Calculations on TaSbS5 (space group Pm) with r²SCAN+rVV10 (remark: doubtful: it includes the strain energy of another functional's geometry) yield a formation energy of -0.5 eV/atom.